- reaction Al(dmap)Cl* → AlCl* + dmap* on Al/Cu-terminated η2-CuAl(001) (axes b < c < a), dmap: 1-dimethylamino-2-propoxide: optB88-vdW//rev-vdW-DF2 (remark: the same calculation in rev-vdW-DF2 missed its lab check; DFT didn't follow the whole path) activation barrier from the adsorbed reactant 1.31 eV
- CC(O)CO* → CC(C)O* + O* on Ir(100): RPBE//rev-vdW-DF2 activation barrier from the adsorbed reactant 1.50 eV
- SiCl3* → SiCl2* + Cl* on Rh(100): rev-vdW-DF2 (remark: this method missed its lab check) activation barrier from the adsorbed reactant 0.03 eV
- reaction AlH3(N(CH3)3)* → AlH2(N(CH3)3)* + H* on a ruthenium (0001) surface precovered with 9.8 O nm⁻², A = 1.02 nm²: r²SCAN+rVV10//rev-vdW-DF2 (remark: the same calculation in rev-vdW-DF2 missed its lab check on clean surfaces' barriers; it may split as it lands; the layer rearranges into a higher form than its reference, and a lower one may exist) activation barrier from the adsorbed reactant 0.78 eV
- reaction Al(CH3CH(CH2)CH3)2(iPr-amd)* → Al(CH3CH(CH2)CH3)2* + iPr-amd* on Al-terminated NiAl(100), iPr-amd: N,N'-diisopropylacetamidinate: optB88-vdW//rev-vdW-DF2 (remark: the same calculation in rev-vdW-DF2 missed its lab check) activation barrier from the adsorbed reactant 0.16 eV, energy of the transition state relative to the gas-phase reactant -2.06 eV
- the reaction Ni(dmap)2* → Ni(dmap)* + dmap* on Ni/Si-terminated NiSi(111) precovered with 13.0 Si per nm², 1.54 nm² cell, dmap: 1-dimethylamino-2-propoxide: r²SCAN+rVV10//rev-vdW-DF2 (remark: the same calculation in rev-vdW-DF2 missed its lab check on clean surfaces' barriers; the search may have missed a lower arrangement of the layer) activation barrier from the adsorbed reactant 0.18 eV, energy of the transition state relative to the gas-phase reactant -1.71 eV
- the reaction CHOH* → COH* + H* on Mo/Si-terminated tetragonal MoSi2(110): optB88-vdW//rev-vdW-DF2 (remark: the same calculation in rev-vdW-DF2 missed its lab check) activation barrier from the adsorbed reactant 0.37 eV
- the reaction SiCl4* → SiCl3* + Cl* on Si-terminated PtSi(011) (axes b < a < c) precovered with 3.8 CH2CHCH2 per nm², 1.58 nm² cell: RPBE//rev-vdW-DF2 (remark: the barrier may be too high, as the path starts above the reactants' lowest state; the barrier may be too low, as DFT didn't follow the whole path; the reactant is unbound in this method, so this means little) activation barrier from the adsorbed reactant 0.84 eV